Computed values

Formula, Symmetry, System, Theory, Remark, Result
Ca4CeN4, C2/m, -, DFT (r2SCAN), -, formation energy -1.2 eV atom⁻¹
norbergite-type Fe3BO6, -, -, r2SCAN+U, -, G 94 GPa; elastic modulus (E) 244 GPa
BaSn(PO4)2, C2/m, -, hybrid DFT (HSE06), -, formation energy -2.5 eV atom⁻¹
LiPN2(001) surface, I-42d, -, r2SCAN+rVV10, may be polar, surface energy per unit area 2.8 J m⁻²
KBa4Sb3O, I4/mcm, -, hybrid DFT (HSE06), -, calculated lowest direct bandgap 1.70 eV
La2NiRuO6, P2_1/c, -, r2SCAN+U, -, magnetic moment per atom 0.0 μ_B/atom
ordered CdTe0.875S0.125, F-43m, -, "HSE06 with spin-orbit coupling where it matters, at 300 K", -, HSE06 density-of-states hole mass mdh 0.83 m0
Zr2SiAsTe2, P-4m2, -, r2SCAN+rVV10, -, theoretical density 6.40 g/cc; decomposition energy (negative if stable) 16 meV atom⁻¹; cohesive energy (E_coh) 5.10 eV atom⁻¹; DOS(EF) 0.23 per eV per atom
MoRuP, Pnma, -, r2SCAN+rVV10, -, theoretical density 9.42 g/cc; decomposition energy (negative if stable) -43 meV atom⁻¹; cohesive energy (E_coh) 5.99 eV atom⁻¹; DOS(EF) 0.41 per eV per atom
CaFe2O4-type BaHo2O4, -, -, r2SCAN+rVV10, -, volume 15 Å3/atom
CdBeSe2, Pna2_1, B at the Be position, the study of a defect in HSE06 (with r2SCAN's lattice and size correction), -, "donor level below the CBM (HSE06) 0.31 eV; defect acceptor ionization energy EA − EV calculated with HSE06 2.51 eV; HSE06 ionization energy of the deepest defect level, measured from the nearer band edge 0.31 eV"
Sc6Ir5Zn, Immm, -, DFT (r2SCAN), -, G 68 GPa; elastic modulus (E) 179 GPa
LiBC (lithium borocarbide), P6_3/mmc, -, HSE06+D3, -, volume 7 Å3/atom
TiTe5, Cmcm, -, r2SCAN+rVV10, -, area-normalized exfoliation energy 17.47 meV/Å^2
MgBeTe2, I-42d, -, r2SCAN+rVV10, -, volume 28 Å3/atom
chalcopyrite silver indium selenide(102) surface, -, -, RPBE, relaxed again to a volume 10% larger than its try's, hydrogen adsorption energy calculated with the RPBE functional 0.34 eV